tetragonal K1 Ru16 Sn8 Sr4 Ta6 Ti2 in No. 139, pair: Ta Ti
functional: a learned potential, in random cells that it relaxed and DFT didn't
MLIP ordering energy (MLIP-relaxed cells, no DFT relaxation): 4 meV per atom

tetragonal Ba1 Na1 O6 Sb1 Zr1 in No. 129, pair: Ba Na
functional: a learned potential, in random cells that it relaxed and DFT didn't
MLIP ordering energy (MLIP-relaxed cells, no DFT relaxation): 4 meV per atom